First-principles data

According to DFT-r2SCAN, WC (P-6m2, hexagonal) (WC-type structure, in biaxial tension in (0001), equal strains in the plane, free along its normal) (remark: past the first instability in r2SCAN) has a frequency of the softest non-translational phonon mode in a small supercell under 16% biaxial strain (negative values denote imaginary modes) of -5.17 THz.